{"formula": "Mo3SnS5Se3", "sg": "P3m1", "case": "neutral Se-on-Mo antisite (next to 6 S), 36-atom cell, from the pure elements", "xc": "r2SCAN+rVV10", "formation energy [eV]": 5.11}
{"formula": "Sr₂PtZn₃Ga₄", "sg": "#115", "case": "neutral Pt antisite on the Zn site (Pt_{Zn}) (5-fold site), 30-atom supercell, referenced to the pure elements", "xc": "BEEF-vdW", "remark": "doubtful: it includes the strain energy of another functional's geometry", "formation energy [eV]": -1.40}
{"formula": "In₂Ga₃P₄As", "sg": "#44", "case": "neutral native P interstitial (Pᵢ), 30-atom supercell, referenced to the pure elements", "xc": "HSE06", "remark": "doubtful: it includes the strain energy of another functional's geometry", "formation energy [eV]": 3.07}
{"formula": "Hf₂S₃Se", "sg": "#11", "case": "neutral H at an interstitial site (Hᵢ), 24-atom supercell, referenced to the pure elements", "xc": "rVV10", "formation energy [eV]": 0.86}